DFT-r2SCAN gives the La8O32TaV7(-111) surface (space group P1, #1) a surface energy of 0.57 J/m².